First-principles data

r2SCAN run on CaSc3Zr2N6 [C2/m, No. 12] finished: Ca-site Vzz = -1.11 ×10²¹ V/m², (Vxx − Vyy)/Vzz at the Ca site = 0.01, magnitude of CQ(Ca) = 1.09 MHz, highest NQR transition frequency for Ca = 0.234 MHz, Zr-site Vzz = -3.11 ×10²¹ V/m², (Vxx − Vyy)/Vzz at the Zr site = 0.07
r2SCAN run on Ti5Pd6Al [Immm, No. 71] finished: Al-site Vzz = 0.85 ×10²¹ V/m², (Vxx − Vyy)/Vzz at the Al site = 0.85, magnitude of CQ(Al) = 3.00 MHz, highest NQR transition frequency for Al = 0.814 MHz
r2SCAN+rVV10 run on C8H7I2NS2 [Pna21] finished: N-site Vzz = -6.15 ×10²¹ V/m², (Vxx − Vyy)/Vzz at the N site = 0.12, magnitude of CQ(N) = 3.04 MHz, highest NQR transition frequency for N = 2.37 MHz
r2SCAN run on Li4Mn3HfS8 [R-3m, No. 166] finished: Mn-site Vzz = -0.97 ×10²¹ V/m², (Vxx − Vyy)/Vzz at the Mn site = 0.28, magnitude of CQ(Mn) = 7.76 MHz, highest NQR transition frequency for Mn = 2.29 MHz, Hf-site Vzz = -8.54 ×10²¹ V/m², (Vxx − Vyy)/Vzz at the Hf site = 0.12
r2SCAN+U run on Cu3B6O12·H2O [Fdd2] finished: H-site Vzz = 4.40 ×10²¹ V/m², (Vxx − Vyy)/Vzz at the H site = 0.09, magnitude of CQ(H) = 0.304 MHz, highest NQR transition frequency for H = 0.235 MHz
r2SCAN+U run on CaNi(SO4)2 [C2/m] finished: Ca-site Vzz = -3.26 ×10²¹ V/m², (Vxx − Vyy)/Vzz at the Ca site = 0.52, magnitude of CQ(Ca) = 3.22 MHz, highest NQR transition frequency for Ca = 0.670 MHz, Ni-site Vzz = -2.96 ×10²¹ V/m², (Vxx − Vyy)/Vzz at the Ni site = 0.15
r2SCAN run on Ti3SnO [Pm-3m, No. 221] finished: Ti-site Vzz = -2.79 ×10²¹ V/m², (Vxx − Vyy)/Vzz at the Ti site = 0.00, magnitude of CQ(Ti) = 16.7 MHz, highest NQR transition frequency for Ti = 3.57 MHz, Sn-site Vzz = 0.00 ×10²¹ V/m², O-site Vzz = 0.00 ×10²¹ V/m²
r2SCAN+rVV10 run on C2H6Te2 [C2/c, No. 15] finished: C-site Vzz = 2.14 ×10²¹ V/m², (Vxx − Vyy)/Vzz at the C site = 0.08, Te-site Vzz = -83.5 ×10²¹ V/m², (Vxx − Vyy)/Vzz at the Te site = 0.42